Calculations on Ti3Ge2N4 [P6_3/mmc, no. 194] with r2SCAN yield a theoretical density of 5.65 g/cm³, a cohesive energy of 5.55 eV/atom and a DOS at EF of 0.39 per eV per atom.
With Quantum ESPRESSO (PBE, equivalent core), we obtain for HS–Si–S–Si(O)–OCH3 dimers at +1% strain an O 1s core-level shift of 0.00 eV and a left-atom Si 2p BE shift of 1.00 eV.
With r2SCAN+rVV10, we obtain for the (0001) surface of LiMgI3 [P-31m] a surface energy of 0.07 J/m^2.
Calculations on ScZrN2 [R-3m] with r2SCAN yield a shear modulus μ of 174 GPa and a Young's modulus of 419 GPa.
With r2SCAN, we obtain for TiB [Pnma, no. 62] a magnetic moment of 0.00 Bohr magnetons per atom.
Calculations on Al-doped 4H-SiC (10^17.8 cm⁻³) grown at 1550 °C with an anion share of 1 with our DFT code (r2SCAN) yield a log₁₀ of the valence-band hole concentration in cm⁻³ of 17.31, a log10 of the solid solubility limit in atoms/cm³ of 20.00 and a supersaturation of the dopant of -1.41 eV.
Calculations on O_i in GaYLa2O6 [Cmc2_1, no. 36] with r2SCAN yield a binding energy for single-O insertion of -0.78 eV, a volume change on inserting one O atom of 7.7 Å³ and a Δμ_tot of the cell upon incorporation of a single O atom of 0.00 μ_B.
Calculations on Ba8Ge8H3 [Pm, no. 6] with r2SCAN+rVV10 yield a ΔHf of -0.69 eV/atom.
Calculations on ScNaK2Br6 [P2_1/c, no. 14] with r2SCAN yield a magnetic moment of 0.00 Bohr magnetons per atom.
Calculations on GaRhMg [Pnma, no. 62] with r2SCAN yield a ΔHf of -0.57 eV/atom.
With PBE, we obtain for a dimerized surface with H–Si–O–Si(O)–PH2 units, strained by −1 percent a combined strain and steric hindrance energy of 0.96 eV per dimer.
With PBE, we obtain for Zr3Sc2Te10 [C2/m, no. 12] a volume of 31.5 A^3/atom.
With r2SCAN, we obtain for the (100) facet of Ga2MgY2 [P4/mbm, no. 127] a WF of 3.69 eV.
With r2SCAN, we obtain for H_i in Pd3Pr2Ge5 [Ibam, no. 72] (remark: 4f moments left out) a binding energy for single-H insertion of -0.65 eV, a volume change on inserting one H atom of 5.1 Å³ and a Δμ_tot of the cell upon incorporation of a single H atom of 0.00 μ_B.
Calculations on the (101) facet of RuYSi [Pnma, no. 62] with PET-MAD, on structures that it relaxed and DFT didn't (remark: on (101), with the saddle 0.02 eV below the gas) yield an activation energy for dissociative chemisorption of N2(g) (ML potential energies and geometries) of 0.00 eV.
With r2SCAN+rVV10, we obtain for MgHF [Pmn2_1, no. 31] a volume of 10.4 A^3/atom.